Simulation summary

* Cu2ZnSiO4 (P-3m1): DFT (PBE) (remark: doubtful: it includes the strain energy of another functional's geometry) formation energy -0.93 eV per atom
* Al4SbP3 (P-43m): DFT (PBE) formation energy -0.45 eV per atom
* HfTaC2 (Pm): PET-MAD-S 1.6 (machine-learned potential) formation energy -0.95 eV per atom
* Pb3Si3P8 (Pm): DFT (PBE) formation energy 0.13 eV per atom
* MnCd2Al (Fm-3m): DFT (PBEsol) formation energy 0.31 eV per atom
* TaMo2CN2 (Cm): PET-OMat-S (machine-learned potential) formation energy -0.59 eV per atom
* InAlS3 (Cm): vdW-DF-cx (remark: doubtful: it includes the strain energy of another functional's geometry) formation energy -0.91 eV per atom
* Cu2CoSnS4 (I-42m): DFT (PBE) formation energy -0.32 eV per atom
* BiNbS2Se2 (P3m1): DFT (PBE) (remark: doubtful: it includes the strain energy of another functional's geometry) formation energy -0.36 eV per atom
* NbCoCu (Imma): PET-OMat-S (machine-learned potential) formation energy 0.01 eV per atom
* Ru2CoRh (Pmm2): DFT (LDA) (remark: not the ground state; doubtful: it includes the strain energy of another functional's geometry) formation energy 0.08 eV per atom
* NbWS4 (P-6m2): vdW-DF formation energy -1.17 eV per atom
* ordered Mg0.2Zn0.8O (R-3m): DFT (PBE) formation energy -1.58 eV per atom
* ordered Mo0.5W0.5Te2 (P-3m1): MACE-MPA-0 (machine-learned potential) (remark: doubtful: it includes the strain energy of another functional's geometry) formation energy -0.20 eV per atom
* ordered Sr0.5Ca0.5Pt3O4 (Pm-3): DFT (PBEsol) formation energy -1.15 eV per atom
* ScIn2GaO6 (R3): DFT (PBE) formation energy -2.09 eV per atom